Computed values

formula & system & method & remark & net s spin on the atom (in its PAW sphere) [electrons] & net p spin on the atom (in its PAW sphere) [electrons] & net d spin on the atom (in its PAW sphere) [electrons] \\
\hline
a-InGaZnO4 at a low density of 5.24 g/cm³ & In atom (neighbours O at 2.03, 2.14 and 2.27 Å; H at 1.94 Å; nearest metal In at 2.99 Å; 1.79 Å from the defect) at an O vacancy holding one H (charge 0; as H on metal; the missing O was bonded to 2 In and 2 Zn; nearest metals In at 1.8 Å, In at 2.2 Å, Zn at 2.3 Å, Zn at 2.5 Å and Ga at 4.0 Å) & HSE06 on r2SCAN geometries & a learned potential made the glass; this form is never the stable one in HSE06 & 0.034 & 0.016 & 0.006 \\